According to r²SCAN+rVV10, Ba-substituted rutile TiO2 with interstitial hydrogen (8-f.u. supercell, 1 Ba_Ti, 2 H_i) (lowest arrangement found, stress-free, space group Cm) (remark: not checked against measurements; the rutile cell is partly reconstructed) has an effective number of nearest neighbors around Ba of 5.8, a maximum displacement d_max of Ba from its ideal site of 0.72 Å, a maximum displacement d_max of O from its ideal site of 0.71 Å, an average bond length at the H sites of 0.968 Å, a shortest nearest-neighbour bond length at H sites of 0.968 Å and an effective number of nearest neighbors around H of 1. According to r²SCAN+rVV10, Ba-doped antipolar orthorhombic Pbca HfO2 with 3.12% Ba on the cation sites and 1.56% charge-compensating O vacancies on the O sites (clamped to the polar phase's (001) plane at +1% biaxial strain, in its own lowest orientation, one quasi-random Hf31BaO63 cell) has an effective coordination number around Ba of 7.3, a d_mean(Ba), bond length of 2.626 Å, an effective coordination number around Hf of 6.7, a d_mean(Hf), bond length of 2.133 Å, an effective coordination number around O of 3.3 and a d_mean(O), bond length of 2.132 Å. According to r²SCAN+rVV10, monoclinic (P21/c) Hf0.5Zr0.5O2 with Ba on 3.12% of the cation sites and compensating vacancies on 1.56% of the O sites (clamped to the polar phase's (001) plane at +3% biaxial strain, in its own lowest orientation, one quasi-random Zr16Hf15BaO63 cell) has an effective coordination number around Ba of 5.7, a d_mean(Ba), bond length of 2.543 Å, an effective coordination number around Hf of 6.5, a d_mean(Hf), bond length of 2.127 Å, an effective coordination number around Zr of 6.5 and a d_mean(Zr), bond length of 2.143 Å.